First-principles data

- Mo(110), with half a layer of O in threefold hollows (2×1), surface Mo atom (bonded to O and 10 Mo, and to C of the adsorbate; 1.0 Å below the adsorbate-free surface's top heavy atom; one of 2 alike) beside reacted W(CO)6 (split into C5O5W (on Mo and O) and CO (on Mo)), coverage 0.89 per nm²: r2SCAN+rVV10 (remark: other products may be lower) molybdenum–oxygen bond length 2.10 Å, minimum bond distance r_min(Mo–Mo) 2.65 Å, Mo-Mo bond length (max) 3.30 Å, r(Mo_surf–C_ads) 2.00 Å